Calculated properties

formula, symmetry, method, "electrons per atom (filled shells, Tl 6s)", "band centre from the valence band top (filled shells, Tl 6s) [eV]", "electrons per atom (filled shells, Tl 6p)", "electrons per atom (filled shells, At 6p)", "electrons per atom (filled shells, Br 4p)", "band centre from the valence band top (filled shells, Br 4p) [eV]"
Tl5AtBr8, "I-4, #82", r2SCAN+rVV10, 1.9, -3.60, 0.9, 4.0, 5.3, -1.93